{"compound": "ordered Ga0.5Al0.5N", "space_group": "R-3m, No. 166", "system": "N_i^0, 32-atom host supercell", "method": "DFT-PBEsol", "total magnetic moment per cell [Bohr magnetons]": 0.935, "maximum spin magnetic moment on a single atom [Bohr magnetons]": 0.162}
{"compound": "LaYAl2O6", "space_group": "R32, No. 155", "system": "Pb_Al, substituted fraction x = 1/8", "method": "DFT-r2SCAN", "total magnetic moment per cell [Bohr magnetons]": 1, "maximum spin magnetic moment on a single atom [Bohr magnetons]": 0.149}
{"compound": "ordered In0.6Ga0.4As", "space_group": "Cm, No. 8", "system": "V_As^0 (next to 3 Ga and 1 In), 30-atom host supercell", "method": "DFT-PBEsol", "remark": "doubtful: the moment doesn't fit the electron count, so bands are partly filled on this k-mesh", "total magnetic moment per cell [Bohr magnetons]": 0.550, "maximum spin magnetic moment on a single atom [Bohr magnetons]": 0.040}
{"compound": "GaSe", "system": "Hg substituting for Ga in a sheet, under -1% of biaxial strain in its plane, 12.5% Hg", "method": "DFT-PBEsol", "remark": "doubtful: the moment doesn't fit the electron count, so bands are partly filled on this k-mesh", "total magnetic moment per cell [Bohr magnetons]": 0.750, "maximum spin magnetic moment on a single atom [Bohr magnetons]": 0.069}
{"compound": "CdZn3S2Se2", "space_group": "P3m1, No. 156", "system": "In_Zn (site 1 of 3), 16.7% In doping", "method": "DFT-PBEsol", "remark": "doubtful", "total magnetic moment per cell [Bohr magnetons]": 0.461, "maximum spin magnetic moment on a single atom [Bohr magnetons]": 0.099}
{"compound": "WMoS2Se2", "space_group": "P-6m2, No. 187", "system": "Sc_Mo, substituted fraction x = 1/4", "method": "r2SCAN+rVV10", "remark": "doubtful: the moment doesn't fit the electron count, so bands are partly filled on this k-mesh", "total magnetic moment per cell [Bohr magnetons]": 0.771, "maximum spin magnetic moment on a single atom [Bohr magnetons]": 0.183}
{"compound": "spinel manganese gallate", "system": "V_Mn^0, 28-atom host supercell", "method": "DFT-PBE", "remark": "doubtful: the moment doesn't fit the electron count, so bands are partly filled on this k-mesh", "total magnetic moment per cell [Bohr magnetons]": 5.995, "maximum spin magnetic moment on a single atom [Bohr magnetons]": 4.231}
{"compound": "tetragonal strontium titanate", "system": "V_Ti^0, 40-atom host supercell", "method": "DFT-PBEsol", "remark": "doubtful: the moment doesn't fit the electron count, so bands are partly filled on this k-mesh", "total magnetic moment per cell [Bohr magnetons]": 2.503, "maximum spin magnetic moment on a single atom [Bohr magnetons]": 0.353}
{"compound": "ordered CoGe0.25Si0.75", "space_group": "R3, No. 146", "system": "V_Si^0, 32-atom host supercell", "method": "DFT-PBEsol", "remark": "doubtful: the moment doesn't fit the electron count, so bands are partly filled on this k-mesh", "total magnetic moment per cell [Bohr magnetons]": 2.67, "maximum spin magnetic moment on a single atom [Bohr magnetons]": 0.269}
{"compound": "Ga3Al3P5As", "space_group": "P3m1, No. 156", "system": "V_P^0 (site 5 of 5), 36-atom host supercell", "method": "DFT-PBEsol", "remark": "doubtful", "total magnetic moment per cell [Bohr magnetons]": 0.253, "maximum spin magnetic moment on a single atom [Bohr magnetons]": 0.028}
{"compound": "ordered Sc0.75In0.25N", "space_group": "I4/mmm, No. 139", "system": "V_In^0, 32-atom host supercell", "method": "DFT-PBE", "remark": "doubtful", "total magnetic moment per cell [Bohr magnetons]": 0.321, "maximum spin magnetic moment on a single atom [Bohr magnetons]": 0.051}
{"compound": "Ga2AlAs2Sb", "space_group": "P3m1, No. 156", "system": "Fe_Ga (next to 1 As and 3 Sb), substituted fraction x = 1/8", "method": "vdW-DF-cx+U", "remark": "doubtful: the moment doesn't fit the electron count, so bands are partly filled on this k-mesh", "total magnetic moment per cell [Bohr magnetons]": 3.22, "maximum spin magnetic moment on a single atom [Bohr magnetons]": 3.114}